DFT results

A surface Hf atom (bonded to 6 O, and to N of the adsorbate; 0.8 Å below the adsorbate-free surface's top heavy atom) beside intact adsorbed SiH3(NiPr2) on bare monoclinic HfO2(-111) (coverage 0.76 per nm²) was studied in HSE06 ΔSCF on r²SCAN+rVV10 geometries (remark: its lab check passed, but had no case like this; its calibration, in a metal, may not carry over; at best metastable, as a reacted form is lower; less sure for a transition metal in a compound), where its core-level Hf 4f7/2 binding energy (from the vacuum level of the adsorbate-free surface, calibrated to one measured line) equals 21.52 eV.